First-principles data

CsAlTe$_{2}$ (cesium aluminum telluride) (space group I4/mcm), (100)-oriented surface, 13.5 Å thick | HSE | surface energy: 0.15 J/m2
Hg$_{3}$SSe$_{2}$(010) surface (space group Cc), 6.4 Å thick | GGA-PBEsol | computed E$_{g}$^dir: 0.678 eV
TlCuZrSe$_{3}$ (thallium copper zirconium selenide) (space group Cmcm) | HSE | V/N: 24.3 Å^3/atom
AgInSe$_{2}$ (silver indium selenide) (space group R$\bar{3}$m), Au substituting for In (Au$_{In}$), on 1 of 7 sublattice sites | optB88-vdW (remark: doubtful: it includes the strain energy of another functional's geometry) | ΔE$_{sub}$: 1.24 eV
Br$_{4}$ORbV (space group C2), neutral O vacancy defect (Va$_{O}$), supercell of 28 atoms | r2SCAN+D3(BJ)-ATM (remark: doubtful: differences from other cells or methods may come from unequal k-meshes, smearings or other settings) | largest single-site spin moment (m$_{max}$): 0.912 μB
Co$_{4}$Pt$_{4}$Ni intermetallic (space group I4/mmm) | GGA-PBEsol | net spin moment: 0.98 μB/atom
CrGeO4 (space group I41md), (100) surface, 9.3 Å film | HSE | net spin moment: 0.33 μB/atom
K3NbO8 (space group I-42m), Ba substituting for K (8-fold site), 1 in 12 | GGA-PBEsol (remark: doubtful) | total magnetic moment per cell: 0.013 μB | largest single-site spin moment (m$_{max}$): 0.112 μB
SrRhGa intermetallic (space group P4/nmm), (100)-oriented surface, 17.4 Å thick | optB88-vdW | N(E) within ~0.2 eV of E$_{F}$: 0.496 states/eV per atom
C$_{2}$GeInSc$_{4}$ (space group P$\bar{6}$m2), neutral antisite In on the Sc sublattice (In$_{Sc}$) (site 1 of 2), supercell size: 32 atoms, reference: pure elements | PET-OMat-S (machine-learned potential) | ΔE$_{f}$: 2.43 eV
MoIr$_{2}$Co intermetallic (space group Cmcm) | r2SCAN-L | N(E) within ~0.4 eV of E$_{F}$: 0.869 states/eV per atom
Li2TlCl3, (010) film, about 8 Å thick (on the ordered crystal's own axes), with Rb for the outermost Tl | HSE | valence band maximum below the vacuum level: 6.57 eV
Ni3PtAg2Cu2Al8 (space group Fmm2) | PET-OMat-S (machine-learned potential) | bulk modulus B$_{0}$: 116 GPa
Ti2GaN (space group P63/mmc), Zr substituting for Ti, 1 in 16 | r2SCAN+SOC | N(E) within ~0.4 eV of E$_{F}$: 0.418 states/eV per atom
S$_{4}$Se$_{2}$TaW$_{2}$, Sb substituting for Ta (Sb$_{Ta}$) in a sheet, on 1 of 5 sublattice sites | r²SCAN | N(E) within ~0.4 eV of E$_{F}$: 0.227 states/eV per atom
Ni$_{3}$Ge$_{4}$ (nickel germanide) (space group C2/m), (001)-oriented surface, 4.7 Å thick | r²SCAN | mean nearest-neighbor separation: 2.359 Å | height difference between the highest and lowest nuclei in the film: 2.679 Å | minimum distance between any two atoms: 2.354 Å